a-In–Ga–Zn–O with cation ratio In:Ga:Zn = 5:1:6, H atom (neighbours Ga at 1.68 Å (which has 4 O), In at 2.17 Å (4 O); nearest O at 2.59 and 2.62 Å) at an O vacancy holding two H (charge +2; as one H on metal and a hydroxyl; the missing O was bonded to 2 In and 1 Ga; nearest metals Ga at 1.8 Å, In at 2.3 Å, In at 2.4 Å, Zn at 3.4 Å and Zn at 3.7 Å) / r2SCAN meta-GGA (remark: such values missed their lab check, which had only other elements; a learned potential made the glass) / NQCC C_Q for ²H: 0.060 MHz / EFG asymmetry parameter η: 0.20
hydroxylated w-ZnO(0001) with a bridging OH coverage of 5.6 nm⁻², surface Zn atom (bonded to 3 O, and to F of the adsorbate; 1.4 Å below the adsorbate-free surface's top heavy atom; one of 2 alike) beside reacted NF3 (split into NO (with O from the slab, on O) and 3 × F (on Zn)), 0.92 nm⁻² coverage / HSE06 ΔSCF on r²SCAN+rVV10 geometries (remark: its lab check passed, but had no case like this; the slab has an unscreened polarization field; the slab's own field lowers the top's lines by roughly 0.2 eV against the substrate's; its calibration, in a metal, may not carry over; other products may be lower) / BE(Zn 2p3/2) relative to E_vac of the surface prior to adsorption (single-line experimental calibration): 1024.48 eV
4H-SiC (space group P6_3mc, no. 186), Mg–O defect pair (Mg_Si–O_C), 4H polytype, charge -1, spin 1/2, on the hexagonal site of C and the quasi-cubic site of Si, about Cs symmetry, nucleus: Si with 3 C at 1.84 Å, with the most spin / r²SCAN on HSE06 geometries / site spin magnetisation (Voronoi-cell integration): 0.356 electrons
amorphous Zn2SiO4, reaction Si-O + NH3 → Si-NH2 + H-O of one molecule with one Si-O bond, at one 1.64 Å bond picked as typical, with the attacked Si bonded to 4 O, and the leaving O to 1 Si and 2 Zn at angles of 121° and 125° to the bond / r²SCAN+rVV10 (remark: a learned potential made the glass; the highest of 2 saddles; a higher saddle may lie on the way) / calculated Eg(Γ) at the transition state: 2.93 eV
thermal ALD of W on W(110) from W(C6H6)2, then NH3, then H2, doses: 10 Pa for 2 s then 100 Pa for 10 s then 100 Pa for 10 s, with 5 s purges / a mean-field microkinetic model on optB88-vdW//rev-vdW-DF2 (worse than guessing on published processes) (remark: this model missed its lab check; the model has no sink for the precursor's carbon, so any that stays limits growth; saturation is unsure, as dense layers rebuild the surface; no growth of W, with solid WC favoured; that may be false, as this functional puts deposition too far uphill) / net W atom uptake per ALD cycle at 200 °C: 0.00 atoms/nm² / net W atom uptake per ALD cycle at 300 °C: 0.00 atoms/nm² / net W atom uptake per ALD cycle at 400 °C: 0.00 atoms/nm²
SiHMe3 adsorbed on Si0.5Ge0.5(100), with OH on each dimer's Si and H on its Ge, on alternate sides of the row, associative (non-dissociative) adsorption at 0.82 nm⁻² / r²SCAN+rVV10 (remark: one random arrangement of the alloy; at best metastable, as a reacted form is lower in r2SCAN+rVV10) / minimum nonbonded C(ads)···H(surf) distance: 2.41 Å
amorphous In-Zn-O with In:Zn = 1:2, Zn atom (bonded to 4 O; 2.93 Å from the defect) at interstitial H (charge -1; as a hydroxyl; nearest metals Zn at 2.5 Å, In at 2.8 Å, Zn at 2.9 Å, Zn at 3.1 Å and In at 3.1 Å) / HSE06 on r²SCAN geometries (remark: such values missed their lab check; a learned potential made the glass; it may ionize in a larger cell; metals trap two of the electrons, and in HSE06 such forms are almost never as stable as charge +1; the sign means little, as η is near 1) / ⁶⁷Zn quadrupole coupling constant (C_Q): 14.3 MHz
amorphous Ga-Zn-O with Ga:Zn = 1:2, O atom (bonded to 2 Ga and 1 Zn; 3.54 Å from the defect) at interstitial H (charge -1; as H on metal; nearest metals Zn at 1.7 Å, Zn at 1.7 Å, Zn at 2.6 Å, Ga at 2.7 Å and Zn at 2.7 Å) / HSE06 on r²SCAN geometries (remark: such values missed their lab check; a learned potential made the glass; usually not the lowest form at this charge) / ¹⁷O quadrupole coupling constant (C_Q): 4.94 MHz
the reaction CH3C* + O* → CH2C* + OH* on Ir(100) / optB88-vdW//rev-vdW-DF2 (remark: not checked against measurements) / reaction energy for separately adsorbed reactants and products: 0.12 eV
regular Si-Si bond with added Cl near the interface of SiO2 on Si0.75Ge0.25(001) strained to Si, Si0.75Ge0.25 side of interface 1, d = 1.6 Å / HSE06 hybrid DFT (remark: one site in one model; the passivant doesn't stay bonded at the defect; the defect moves or rebonds away from this site; its depth differs with its charge) / net spin magnetic moment in charge state 0: 1 μ_B / shortest bond length of the Cl atom, to Si, charge state 0: 2.066 Å / IAO atomic charge of Cl for the defect in charge state 0: -0.26 e / Hirshfeld spin population of the most spin-polarized atom, Ge, charge state 0: 0.51 μ_B
bilayer heterojunction with a SnS2 top layer and a polar CuBiP2S6 bottom layer, SnS2 on the polar layer's Cu-bearing face, √3×√3 on 1×1 cells twisted by 30°, polar layer strained to fit with its dipole pointing at the interface / optB86b-vdW (remark: not checked against measurements; this method probably binds layers somewhat too strongly) / interlayer cohesive energy: 20.40 meV/Å^2
ordered Hf0.5Zr0.5O2 (space group P2_1, no. 4), Pd interstitial (Pd_i), ordered alloy / r2SCAN meta-GGA (remark: the spin is unsure; a lower state may be missing) / unpaired-spin count for q = +4: 0.0 / unpaired-spin count for q = +3: 1 / unpaired-spin count for q = +2: 0.0 / unpaired-spin count for q = +1: 1 / unpaired-spin count for q = 0: 0.0 / unpaired-spin count for q = -2: 0.0